Crystal & Case & Functional & Remark & Segregation energy from an interstitial site in bulk TiN (negative if bound) (most stable site) [eV] \\
\hline
interstitial O at the Σ3 (112)[1-10] symmetric tilt grain boundary in rock-salt TiN & one solute atom per 0.88 nm² & RPBE & not checked against measurements & -5.16 \\